Calculated properties

Calculations on triclinic KHgScO3 in P-1, #2 with r²SCAN yield a rigidity modulus of 24 GPa and an elastic modulus of 62 GPa.